DFT results

1. Si vacancy with added 2 H near the interface of nitrided SiO2 on 4H-SiC(11-20), 2.2 Å on the 4H-SiC side of interface 1: HSE (remark: one site in one model; a broken-symmetry spin state; this method missed its lab check) (0/-1) charge transition level above the VBM of 4H-SiC 1.49 eV